First-principles data

[r²SCAN+rVV10] Co-Pd-Ni compound CoPd2Ni5 in Immm, (001) facet, film 7.5 angstroms in thickness: density of electronic states g(E) within roughly 0.2 eV on either side of the Fermi level = 1.064 states/eV per atom, spin polarization near the Fermi level = -75.35 %, maximum local spin moment = 1.931 Bohr magnetons
[HSE06] Sc-Au-Zn compound Sc2Au2Zn3, film with its surfaces parallel to the (100) planes, approximately 9 Å thick, indexed in the ordered unit cell, with Pt on the outermost Au sites: density of electronic states g(E) within roughly 0.2 eV on either side of the Fermi level = 0.382 states/eV per atom
[r²SCAN+SOC] CaSc2Pt3 in P4/mmm, (110) surface, 9.2 Å film (remark: doubtful): density of electronic states g(E) within roughly 0.2 eV on either side of the Fermi level = 0.513 states/eV per atom
[optB88-vdW] CaPdCd in Pnma, (010) surface, 8.6 Å film (remark: doubtful): density of electronic states g(E) within roughly 0.2 eV on either side of the Fermi level = 0.455 states/eV per atom
[MS0] barium silver antimonide (BaAg2Sb2) in P4/nmm, (110) facet, film 4.8 angstroms in thickness: density of electronic states g(E) within roughly 0.2 eV on either side of the Fermi level = 0.420 states/eV per atom
[optPBE-vdW] ScPdGa, (001) film, about 8 Å thick: density of electronic states g(E) within roughly 0.2 eV on either side of the Fermi level = 0.792 states/eV per atom
[r2SCAN] Pd-Ni compound PdNi4 in C2/m: density of electronic states g(E) within roughly 0.2 eV on either side of the Fermi level = 1.274 states/eV per atom, spin polarization near the Fermi level = -78.70 %, maximum local spin moment = 0.788 Bohr magnetons
[PBEsol] Ba2Ca3Ag2 in C2/m: density of electronic states g(E) within roughly 0.2 eV on either side of the Fermi level = 0.919 states/eV per atom, Voigt–Reuss–Hill shear modulus = 8.52 GPa, isotropic Young's modulus in the Voigt–Reuss–Hill (VRH) scheme = 22.51 GPa, ν_VRH = 0.320, longitudinal sound velocity v_l (polycrystalline) = 2.838 km s⁻¹, polycrystalline shear wave velocity = 1.459 km s⁻¹
[vdW-DF2] magnesium gold antimonide (MgAuSb), film with its surfaces parallel to the (110) planes, thickness ≈ 11 Å, indices referred to the ordered cell: density of electronic states g(E) within roughly 0.2 eV on either side of the Fermi level = 0.217 states/eV per atom
[PBEsol] ruthenium iridium oxide (RuIrO4) in Cmmm: density of electronic states g(E) within roughly 0.2 eV on either side of the Fermi level = 0.464 states/eV per atom
[AM05] lanthanum rhodium palladium silicide (LaRhPdSi2) in I-4m2, (100) facet, film 8.3 angstroms in thickness: density of electronic states g(E) within roughly 0.2 eV on either side of the Fermi level = 0.504 states/eV per atom
[PBEsol] Ag-Zn compound AgZn4 in C2/m: density of electronic states g(E) within roughly 0.2 eV on either side of the Fermi level = 0.259 states/eV per atom